First-principles data

zinc-blende GaAs [F-43m], N on As's site next to a vacancy of Ga, charge -1, spin 1, about Cs symmetry, nucleus: As with 3 Ga at 2.44 to 2.47 Å, 3.61 Å from the atom with the most spin; DD-PBE0 on HSE06 geometries (remark: the isotropic part lacks core polarization); Fermi contact hyperfine constant of ⁷⁵As 198 MHz; axial hyperfine interaction parameter b for ⁷⁵As (where A∥ = a + 2b) 34.2 MHz